According to ωB97M-V//ωB97X-D3(BJ), the gas-phase dissociative ionization e⁻ + AlMe2(NH2) → AlMe2 + NH2⁺ + 2 e⁻ (remark: not checked against measurements) has a thermodynamic threshold energy at 0 K of 15.88 eV.
At the ωB97M-V//ωB97X-D3(BJ) level, the gas-phase dissociative ionization e⁻ + Ru(chd)(CO)3 → Ru(chd)(CO)2⁺ + CO + 2 e⁻ (chd: 1,3-cyclohexadiene) (remark: not checked against measurements; far from the other functionals) shows a thermodynamic threshold energy at 0 K of 8.31 eV.
At the PBE0-D3(BJ)//ωB97X-D3(BJ) level, the gas-phase dissociative electron attachment e⁻ + Ru(CO)2(CNMe) → Ru(CO)2 + CNMe⁻ (as loosely held pieces) (CNMe: methyl isocyanide) (remark: not checked against measurements) shows a thermodynamic threshold energy at 0 K of 2.28 eV.
At the B2GP-PLYP-D3(BJ)//ωB97X-D3(BJ) level, the gas-phase dissociative electron attachment e⁻ + SiHF2I → SiHF2 + I⁻ (remark: not checked against measurements) shows a thermodynamic threshold energy at 0 K of 0.40 eV.
According to r2SCAN-D4//ωB97X-D3(BJ), electron-impact cracking of ZrCl2(OH)2 gas to ZrCl(OH)2⁺ + Cl + 2e⁻ (remark: not checked against measurements) has a thermodynamic threshold energy at 0 K of 11.91 eV.
At the PBE0-D3(BJ)//ωB97X-D3(BJ) level, the gas-phase ion-pair formation e⁻ + Zr(NMe2)2(OH) → Zr(NMe2)2⁺ + OH⁻ + e⁻ (remark: not checked against measurements) shows a thermodynamic threshold energy at 0 K of 9.32 eV.
According to B2GP-PLYP-D3(BJ)//ωB97X-D3(BJ), dissociative ionization of gaseous Mg(CF3)Cl to MgCl⁺ + CF3 + 2e⁻ by electron impact (remark: not checked against measurements) has a thermodynamic threshold energy at 0 K of 10.45 eV.
According to CCSD(T)//ωB97X-D3(BJ), the gas-phase ion-pair formation e⁻ + GaMeEt → GaMe⁺ + C2H5⁻ + e⁻ (remark: not checked against measurements) has a thermodynamic threshold energy at 0 K of 9.29 eV.
At the r2SCAN-D4//ωB97X-D3(BJ) level, the reaction CF2I2(g) + e⁻ → CFI2⁻(g) + F(g) (remark: not checked against measurements) shows a thermodynamic threshold energy at 0 K of 2.12 eV.
According to PBE0-D3(BJ)//ωB97X-D3(BJ), OAc⁻ formation via Ni atom loss upon electron attachment to gas-phase Ni(OAc) (remark: not checked against measurements) has a thermodynamic threshold energy at 0 K of 0.72 eV.
At the B2GP-PLYP-D3(BJ)//ωB97X-D3(BJ) level, the gas-phase dissociative electron attachment e⁻ + HfCp(NH2)3 → HfCp(NH2)2 + NH2⁻ (remark: not checked against measurements) shows a thermodynamic threshold energy at 0 K of 3.75 eV.
At the B2GP-PLYP-D3(BJ)//ωB97X-D3(BJ) level, the gas-phase dissociative electron attachment e⁻ + AlMe(hfac) → Al(hfac)⁻ + CH3 (hfac: hexafluoroacetylacetonato) (remark: not checked against measurements) shows a thermodynamic threshold energy at 0 K of 0.76 eV.
At the B2GP-PLYP-D3(BJ)//ωB97X-D3(BJ) level, the gas-phase dissociative electron attachment e⁻ + CF2=CFCH=CH2 → CF2CFCHCH + H⁻ (parent molecule: 1,1,2-trifluoro-1,3-butadiene) (remark: not checked against measurements) shows a thermodynamic threshold energy at 0 K of 4.30 eV.
According to PBE0-D3(BJ)//ωB97X-D3(BJ), the gas-phase dissociative ionization e⁻ + ZnEt(OiPr) → ZnEt + OiPr⁺ (rearranged) + 2 e⁻ (remark: not checked against measurements) has a thermodynamic threshold energy at 0 K of 9.21 eV.
According to PBE0-D3(BJ)//ωB97X-D3(BJ), electron ionization of gaseous Ir(C2H4)(CO) with neutral loss of Ir(CO) to leave C2H4⁺ and 2 free electrons (remark: not checked against measurements) has a thermodynamic threshold energy at 0 K of 11.97 eV.
According to B2GP-PLYP-D3(BJ)//ωB97X-D3(BJ), the gas-phase dissociative ionization e⁻ + CuMe → Cu⁺ + CH3 + 2 e⁻ (remark: not checked against measurements) has a thermodynamic threshold energy at 0 K of 10.21 eV.
At the B2GP-PLYP-D3(BJ)//ωB97X-D3(BJ) level, the gas-phase dissociative electron attachment e⁻ + TaF5(OMe2) → TaF4(OMe2)⁻ (as loosely held pieces) + F (remark: not checked against measurements) shows a thermodynamic threshold energy at 0 K of 5.07 eV.
According to CCSD(T)//ωB97X-D3(BJ), the gas-phase dissociative electron attachment e⁻ + InHEt2 → InHEt + C2H5⁻ (remark: not checked against measurements) has a thermodynamic threshold energy at 0 K of 2.72 eV.
According to PBE0-D3(BJ)//ωB97X-D3(BJ), electron-impact cracking of HfCl3 gas to HfCl2⁺ + Cl + 2e⁻ (remark: not checked against measurements) has a thermodynamic threshold energy at 0 K of 12.64 eV.
At the PBE0-D3(BJ)//ωB97X-D3(BJ) level, the EI fragmentation NiBr + e⁻ → Br⁺ + Ni + 2e⁻ in the gas phase (remark: not checked against measurements; includes a large, rough spin-orbit shift) shows a thermodynamic threshold energy at 0 K of 15.06 eV.
According to B2GP-PLYP-D3(BJ)//ωB97X-D3(BJ), the fragmentation of an isolated Fe(C2H4)(CO)4 molecule into Fe(C2H4)(CO)3⁻ and CO upon electron attachment (remark: not checked against measurements; the double hybrid and the other functionals disagree; spin-contaminated) has a thermodynamic threshold energy at 0 K of 1.37 eV.
At the PBE0-D3(BJ)//ωB97X-D3(BJ) level, the gas-phase ion-pair formation e⁻ + SiFBr2I → SiFBrI⁺ + Br⁻ + e⁻ (remark: not checked against measurements) shows a thermodynamic threshold energy at 0 K of 8.33 eV.
At the B2GP-PLYP-D3(BJ)//ωB97X-D3(BJ) level, the gas-phase dissociative electron attachment e⁻ + B(CH2SiMe3)Cl2 → B(CH2SiMe3)Cl + Cl⁻ (remark: not checked against measurements) shows a thermodynamic threshold energy at 0 K of 1.65 eV.
According to r2SCAN-D4//ωB97X-D3(BJ), the gas-phase dissociative ionization e⁻ + SiCl3(dmae) → SiCl2(dmae) + Cl⁺ + 2 e⁻ (dmae: 2-dimethylaminoethoxo) (remark: not checked against measurements) has a thermodynamic threshold energy at 0 K of 17.39 eV.
According to PBE0-D3(BJ)//ωB97X-D3(BJ), electron-impact cracking of IrOF gas to IrF⁺ + O + 2e⁻ (remark: not checked against measurements; includes a large, rough spin-orbit shift) has a thermodynamic threshold energy at 0 K of 14.97 eV.
According to B2GP-PLYP-D3(BJ)//ωB97X-D3(BJ), dissociative ionization of gaseous MoH5 into MoH4 + H⁺ + 2 e⁻ by electron impact (remark: not checked against measurements) has a thermodynamic threshold energy at 0 K of 15.64 eV.
At the ωB97M-V//ωB97X-D3(BJ) level, the gas-phase ion-pair formation e⁻ + PhCF3 → Ph⁺ + CF3⁻ + e⁻ (parent molecule: trifluoromethylbenzene) (remark: not checked against measurements) shows a thermodynamic threshold energy at 0 K of 11.04 eV.
According to B2GP-PLYP-D3(BJ)//ωB97X-D3(BJ), the electron-induced heterolytic cleavage Ti(O)H → TiO⁺ + H⁻ in the gas phase (remark: not checked against measurements) has a thermodynamic threshold energy at 0 K of 8.72 eV.
At the PBE0-D3(BJ)//ωB97X-D3(BJ) level, the reaction RhClBr(g) + e⁻ → RhBr⁻(g) + Cl(g) (remark: not checked against measurements) shows a thermodynamic threshold energy at 0 K of 1.60 eV.
At the PBE0-D3(BJ)//ωB97X-D3(BJ) level, the ion-pair process e⁻ + SiH2(OSiH3)(g) → SiH2⁻(g) + SiH3O⁺(g, rearranged) + e⁻ (remark: not checked against measurements) shows a thermodynamic threshold energy at 0 K of 9.54 eV.
According to B2GP-PLYP-D3(BJ)//ωB97X-D3(BJ), the fragmentation of an isolated Ni(CO)(PH3) molecule into Ni(CO)⁻ and PH3 upon electron attachment (remark: not checked against measurements) has a thermodynamic threshold energy at 0 K of 1.01 eV.
According to ωB97M-V//ωB97X-D3(BJ), the gas-phase dissociative ionization e⁻ + Ru(EtCp)Et(CO)2 → Ru(EtCp)Et(CO)⁺ + CO + 2 e⁻ (remark: not checked against measurements) has a thermodynamic threshold energy at 0 K of 8.27 eV.